* monoclinic gallium oxide, substitutional niobium impurity at the gallium site (Nb_Ga), octahedral Ga site, charge state +1, 1 unpaired electron, no phonon–free-carrier scattering, 1×10²⁰ cm⁻³: HSE06 (partly with r2SCAN force constants) + T-matrix and Boltzmann transport (remark: the same calculation in r2SCAN missed its lab check on dopants that give free carriers; the defect's scattering is probably a little low; leaves out scattering by the defect's spin or reorientation) average inverse relaxation time for phonon-defect scattering at 1.5 THz 0.59 ns⁻¹, average inverse relaxation time for phonon-defect scattering at 2 THz 4.0 ns⁻¹, average inverse relaxation time for phonon-defect scattering at 3 THz 47 ns⁻¹, average inverse relaxation time for phonon-defect scattering at 4 THz 49 ns⁻¹, average inverse relaxation time for phonon-defect scattering at 6 THz 28 ns⁻¹